Calculated properties

According to r2SCAN, CdTe [F-43m] (in uniaxial strain normal to (110), lateral lattice held) (remark: past the first instability in r2SCAN) has an in-plane normal stress component parallel to [001] at the stress maximum (positive if tensile) of 3.52 GPa, an in-plane normal stress σ ⊥ [001] at σ_max (+ for tension) of 1.97 GPa, a shortest Cd–Te bond length at peak stress among bonds present in the unstrained crystal of 2.87 Å and a longest Cd-Te distance at maximum stress among pairs that are neighbours in the undeformed lattice of 3.22 Å. According to r2SCAN, RuSi [Pm-3m] (in uniaxial strain normal to (111), lateral lattice held) (remark: past the first instability in r2SCAN) has an in-plane normal stress component parallel to [1-10] at the stress maximum (positive if tensile) of 32.8 GPa, an in-plane normal stress σ ⊥ [1-10] at σ_max (+ for tension) of 32.8 GPa, a shortest Ru–Si bond length at peak stress among bonds present in the unstrained crystal of 2.71 Å, a longest Ru-Si distance at maximum stress among pairs that are neighbours in the undeformed lattice of 3.89 Å, a shortest Ru–Ru bond length at peak stress among bonds present in the unstrained crystal of 3.52 Å and a largest separation of initially neighboring ruthenium atoms at the highest stress reached of 3.52 Å.